At the r2SCAN+rVV10 on rev-vdW-DF2 geometries level, an ordered monolayer of the alkyne C6H10 (R-C≡CH → RCC* + ½ H2, R = butyl) on bare Pt(111) (remark: not checked against measurements; a small difference, which magnifies errors; at one density or more, includes a rearrangement of the surface) shows a grafting energy per additional molecule between grafting densities of 3.75 and 4.28 nm⁻² (negative = favourable) of -1.8 eV and a grafting energy per additional molecule between grafting densities of 4.28 and 5.00 nm⁻² (negative = favourable) of -1.7 eV.
According to PBEsol, Re migration along the fcc Ir Σ11 (113)[1-10] symmetric tilt GB (remark: the same calculation in r2SCAN missed its lab check; not relaxed in its magnetic state) has a ΔE_seg (reference: most stable solute site in bulk Ir, negative = segregation favored) of -0.05 eV.
At the r2SCAN level, argon grain-boundary diffusion along the CSL Σ5 (310)[001] symmetric tilt boundary in face-centred cubic rhodium (remark: this method missed its lab check) shows an activation energy for diffusion along [001] (including any defect formation energy) of 2.06 eV and an activation energy for diffusion along [1-30] (including any defect formation energy) of 2.22 eV.
At the PBE0-D3(BJ)//ωB97X-D3(BJ) level, the gas-phase ligand exchange ReF6 + AlI3 → ReF5I + AlFI2 (remark: not checked against measurements; strong spin-orbit coupling is left out) shows a ΔH of reaction at 298 K of -20.8 kJ/mol.